Simulation summary

The reaction Mo(NtBu)2(NMe2)2 → Mo(NtBu)2(NMe2)* + NMe2* (Mo(NtBu)2(NMe2)2 = bis(tert-butylimido)bis(dimethylamido)molybdenum) at a full inhibitor layer of trimethoxy(propyl)silane (bound by Si(nPr)(OMe)3 → SiC5H13O2* + CH3O*; 1.7 per nm²) on clean TiN(100) surface (1.78 nm² periodic slab model) was studied in r2SCAN+rVV10 (remark: its electronic state is in doubt), where its d(Mo–N) of the reacting pair at the TS equals 2.84 Å and its d(N–Ti) of the reacting pair at the TS equals 2.25 Å. Within r2SCAN+rVV10, the reaction [C2H2N3]* + MoCl5 → Cl* + [C2H2N3]MoCl4 at a full inhibitor layer of 1,2,4-triazole (bound by triazole + NH2* → C2H2N3* + NH3; 3.4 per nm²), less one molecule per cell, on amorphous Si₃N₄ with 4.3 NH₂ and 4.3 NH per 100 Å² of surface (1.16 nm² periodic slab model) (remark: one patch of a glass that a learned potential made; the slab has a lower form) is found to have a d(Mo–N) of the reacting pair at the TS of 3.10 Å, a d(Cl–Si) of the reacting pair at the TS of 2.21 Å, a d(Mo–Cl) of the reacting pair at the TS of 2.56 Å and a d(N–Si) of the reacting pair at the TS of 2.60 Å. The reaction Mo(NMe2)4 → Mo(NMe2)3* + NMe2* (Mo(NMe2)4 = tetrakis(dimethylamido)molybdenum) at a full inhibitor layer of (dimethylamino)trimethylsilane (bound by SiMe3(NMe2) → SiC5H14N* + ½ H2; 2.0 per nm²), less one molecule per cell, on clean molybdenum (110) surface (1.54 nm² periodic slab model) was studied in r2SCAN+rVV10, where its shorter reacting Mo–N bond distance at the saddle point equals 2.13 Å, its transition-state Mo-N distance of the reacting pairs, longer of the two equals 2.83 Å and its distance between the two reacting molybdenum atoms at the transition state equals 2.60 Å. Within r2SCAN+rVV10, the reaction Mo(NtBu)2(NMe2)2 → Mo(NtBu)(NMe2)2* + NtBu* (Mo(NtBu)2(NMe2)2 = bis(tert-butylimido)bis(dimethylamido)molybdenum) at a full inhibitor layer of butanal (bound by butanal → C4H7O* + ½ H2; 4.0 per nm²), less one molecule per cell, on clean tungsten (110) surface (1.48 nm² periodic slab model) (remark: an unconfirmed saddle; its electronic state is in doubt) is found to have a d(Mo–N) of the reacting pair at the TS of 2.80 Å, a d(Mo–W) of the reacting pair at the TS of 4.20 Å and a d(N–W) of the reacting pair at the TS of 1.88 Å. The reaction [C2H2N3]* + MoCl5 → Cl* + [C2H2N3]MoCl4 at a full inhibitor layer of 1,2,4-triazole (bound by triazole + OH* → C2H2N3* + H2O; 3.4 per nm²) on amorphous SiO2 with 4.1 OH per nm² (1.45 nm² cell) was studied in r2SCAN+rVV10 (remark: one patch of a glass that a learned potential made; the slab has a lower form), where its d(Mo–N) of the reacting pair at the TS equals 3.09 Å, its d(Cl–Si) of the reacting pair at the TS equals 2.09 Å, its d(Mo–Cl) of the reacting pair at the TS equals 2.81 Å and its d(N–Si) of the reacting pair at the TS equals 2.65 Å. Within r2SCAN+rVV10, the reaction [C6H6N]* + MoO2Cl2 → Cl* + [C6H6N]MoO2Cl at a full inhibitor layer of aniline (bound by aniline + OH* → C6H6N* + H2O; 4.2 per nm²) on amorphous HfO₂ surface bearing 6.7 OH groups per nm² (1.19 nm² periodic slab model) (remark: an unconfirmed saddle; one patch of a glass that a learned potential made) is found to have a d(Mo–N) of the reacting pair at the TS of 2.18 Å, a d(Cl–Hf) of the reacting pair at the TS of 3.34 Å, a d(Mo–Cl) of the reacting pair at the TS of 2.39 Å and a d(N–Hf) of the reacting pair at the TS of 2.46 Å. The reaction [C2H2N3]* + Mo(CO)6 → [C2H2N3]Mo(CO)5* + CO at a full inhibitor layer of 1,2,4-triazole (bound by triazole + OH* → C2H2N3* + H2O; 2.7 per nm²), less one molecule per cell, on amorphous Al₂O₃ surface bearing 7.2 OH groups per nm² (1.11 nm² periodic slab model) was studied in r2SCAN+rVV10 (remark: an unconfirmed saddle; one patch of a glass that a learned potential made; the slab has a lower form), where its d(Mo–N) of the reacting pair at the TS equals 2.80 Å and its d(Mo–C) of the reacting pair at the TS equals 2.71 Å.